Simulation summary

Task: estimate the HSEsol+SOC result for the (101) face of AgBiOSe in P4/nmm (3.7 Å film).
Answer: electron affinity 3.44 eV

Task: estimate the PBEsol result for the (100) face of InGa2As2Sb in I-4m2 (4.2 Å film).
Answer: computed band gap 0.80 eV

Q: What does LDA give for MgCd2S3 in Immm?
A: The computed widest gap near the Fermi level is 0.436 eV and the computed gap between filled and empty levels is 0.436 eV.

Task: estimate the LDA result for Nb3V3CoRh in R3.
Answer: density of states within about 0.4 eV of the Fermi level 1.103 states/eV per atom